DFT results

otherwise uncovered (10$\bar{1}$0) surface of GaN, reaction In(CH3)2* + H* → InCH3* + CH4(g) (elimination from an adsorbed fragment; the group's CH3 leaves with the other site's H) at two bonded surface atoms (Ga-H and N-In(CH3)2), 1.32 nm² simulation cell by transition-state theory on rev-vdW-DF2//r²SCAN+rVV10 (remark: not checked against measurements; the surface rearranged as it relaxed) -> log10 k (k in s⁻¹) at 700 °C 2.5, log10 k (k in s⁻¹) at 900 °C 4.4, log10 k (k in s⁻¹) at 1100 °C 5.8
biaxially strained (+1.5%) clean Si(001)-(2×1), reaction Ge2H6(g) → GeH3* + GeH3* (dissociative adsorption; the two halves go to facing atoms of two dimer rows) at whichever two nearby dimer atoms give the lowest path (bare Si and bare Si), 2.44 nm² simulation cell by transition-state theory on r²SCAN+rVV10 (remark: this method missed its lab check on barriers; a barrierless path may exist; a spin crossing wasn't calculated; the path was followed in a higher electronic state) -> log10 k (s⁻¹) for barrier crossing from the adsorbed state, 800 °C 9.8, log10 k (s⁻¹) for barrier crossing from the adsorbed state, 1000 °C 10.4
α-cristobalite SiO2(101) with 4.9 single silanols per nm², reaction O-Ni(C5H5)* + H2O → O-Ni(OH)* + CpH (co-reactant's ligand exchange; following O-H* + NiCp2 → O-Ni(C5H5)* + CpH; the grafted Ni is bonded to one O of the surface), 1.63 nm² cell by transition-state theory on rev-vdW-DF2//r²SCAN+rVV10 (remark: r2SCAN+rVV10 missed its lab check on barriers; a higher saddle may lie on the way; the products lie above the transition state) -> log10 k (s⁻¹) for barrier crossing from the adsorbed state, 300 °C 1.0, log10 k (s⁻¹) for barrier crossing from the adsorbed state, 400 °C 2.8
otherwise uncovered (110) surface of GaSb, reaction C(CH3)3* → H* + CH2C(CH3)2(g) (β-hydride elimination; the group's β H atom goes to a surface Sb atom that is bonded to its site) at two bonded surface atoms (Ga-C(CH3)3 and bare Sb), 1.58 nm² simulation cell by transition-state theory on rev-vdW-DF2//r²SCAN+rVV10 (remark: not checked against measurements; a lower path may exist; this method's largest rise lies between other states) -> lg(k/s⁻¹), path start → TS, at 400 °C 0.4, lg(k/s⁻¹), path start → TS, at 550 °C 2.8, lg(k/s⁻¹), path start → TS, at 700 °C 4.4
RuAl(110) with 1.0 F per nm² on its terrace, etch step *RuF3 + *F → RuF4(g) (the Ru is an adatom, and takes F from the terrace), 1.00 nm² cell by transition-state theory on rev-vdW-DF2//r²SCAN+rVV10 (remark: not checked against measurements; a higher saddle may lie on the way; its electronic state is in doubt; r2SCAN+rVV10's magnetism here may be an artefact; the products lie above the transition state) -> log10 k for crossing the barrier at 25 °C (k in s⁻¹) -6.2, log10 k for crossing the barrier at 250 °C (k in s⁻¹) 2.0, log10 k for crossing the barrier at 600 °C (k in s⁻¹) 6.4
Ge(100)-(2×1), with one OH and one H on each dimer, and every OH on the same side of the row, reaction O-H* + InMe3 → O-InMe2* + CH4 (first ligand exchange), 1.28 nm² cell by transition-state theory on r²SCAN+rVV10 (remark: this method missed its lab check on barriers) -> log10 k (s⁻¹) for barrier crossing from the adsorbed state, 400 °C 7.9
β-Si$_3$N$_4$(0001) with 6.0 Si-H and 6.0 NH per nm², etch step (*N)2(*NH)SiH + HF(g) + NH3(g) → (*N)2SiHF···*NH2 + NH3(g) (HF adding across the Si-N back bond (to *NH), with NH3 as the proton's relay), lateral cell size: 1.50 nm² by transition-state theory on rev-vdW-DF2//r²SCAN+rVV10 (remark: r2SCAN+rVV10 missed its lab check on barriers; the products lie above the transition state) -> log₁₀ of the surface reaction rate constant k (s⁻¹) from the adsorbed state at 25 °C -7.2, log₁₀ of the surface reaction rate constant k (s⁻¹) from the adsorbed state at 250 °C 0.6, log₁₀ of the surface reaction rate constant k (s⁻¹) from the adsorbed state at 600 °C 4.7
bare (10$\bar{1}$0)-oriented wurtzite ZnO substrate, reaction WF5* → WF4* + F* (further dissociation; following WF6 → WF5* + F*; the grafted W is bonded to one O of the surface), 1.34 nm² simulation cell by transition-state theory on RPBE//r²SCAN+rVV10 (remark: not checked against measurements; this method's largest rise lies between other states) -> decadic logarithm of the kinetic constant in 1/s for an intermediate crossing the barrier at 100 °C 10.3, decadic logarithm of the kinetic constant in 1/s for an intermediate crossing the barrier at 200 °C 11.0, decadic logarithm of the kinetic constant in 1/s for an intermediate crossing the barrier at 300 °C 11.4, decadic logarithm of the kinetic constant in 1/s for an intermediate crossing the barrier at 400 °C 11.7
hydroxylated monoclinic HfO2(-111), with 2.3 terminal OH and 2.3 bridging OH per nm², reaction O-H* + V(NMe2)4 → O-V(NMe2)3* + HNMe2 (first ligand exchange), 1.31 nm² cell by transition-state theory on HSE06-D3(BJ)//r²SCAN+rVV10 (remark: r2SCAN+rVV10 missed its lab check on barriers; a lower path may exist) -> log10 k (s⁻¹) for barrier crossing from the adsorbed state, 100 °C 9.2, log10 k (s⁻¹) for barrier crossing from the adsorbed state, 200 °C 9.9, log10 k (s⁻¹) for barrier crossing from the adsorbed state, 300 °C 10.4, log10 k (s⁻¹) for barrier crossing from the adsorbed state, 400 °C 10.7
Si(001)-(2×1), otherwise clean, 1 subsurface P atom under the site, reaction SiH2Cl* → SiH2* + Cl* (decomposition of an adsorbed fragment; the group's Cl moves to a surface Si atom that is three or more bonds from its site, and its Si atom bonds to a surface Si atom that is two bonds from its site) at the two atoms of one dimer (Si-SiH2Cl and Si-Cl), 2.36 nm² simulation cell by transition-state theory on r²SCAN+rVV10 (remark: this method missed its lab check on barriers; the reference surface relaxed to a lower form) -> lg(k/s⁻¹), path start → TS, at 400 °C 10.3, lg(k/s⁻¹), path start → TS, at 600 °C 10.7, lg(k/s⁻¹), path start → TS, at 800 °C 10.9, lg(k/s⁻¹), path start → TS, at 1000 °C 11.0
AlN(10$\bar{1}$0) terminated by Al–NH$_2$ and N–H groups (one per surface Al and N, respectively), reaction N-AlMe(OiPr)* + NH2 → N-Al(OiPr)(CH2)* + NH3 (hydrogen abstraction by a radical; following N-H* + AlMe2(OiPr) → N-AlMe(OiPr)* + CH4; the grafted Al is bonded to one N and one NH2 of the surface), computational cell spanning 0.93 nm^2 by transition-state theory on HSE06-D3(BJ)//r²SCAN+rVV10 (remark: not checked against measurements) -> log10 k for the surface reaction of the adsorbed reactant (k in s⁻¹, 300 °C) 10.8, log10 k for the surface reaction of the adsorbed reactant (k in s⁻¹, 400 °C) 11.2
otherwise uncovered (110) surface of InAs, reaction AsH2* → AsH* + H* (decomposition of an adsorbed fragment; the group's H moves to a surface As atom that is three or more bonds from its site) at two bonded surface atoms (In-AsH2 and As-H), 1.57 nm² simulation cell by transition-state theory on RPBE//r²SCAN+rVV10 (remark: r2SCAN+rVV10 missed its lab check on barriers; a higher saddle may lie on the way; the surface rearranged as it relaxed) -> log10 k (k in s⁻¹) at 400 °C 2.3, log10 k (k in s⁻¹) at 550 °C 4.0, log10 k (k in s⁻¹) at 700 °C 5.1